[DFT (r2SCAN)] Li2SiS3 (Cmc21): volume = 20 Å³ per atom
[r2SCAN+rVV10] Ba3AsN (P6_3/mmc): density = 5.58 g/cm³, energy above competing phases = -62 meV/atom, cohesive energy = 3.98 eV/atom
[r2SCAN+rVV10] TiO(SeO4) (P4/n), (001) surface plane: surface energy = 0.6 J/m²
[DFT (r2SCAN)] Li2ZrN2 (lithium zirconium nitride) (P-3m1): formation energy = -1.3 eV per atom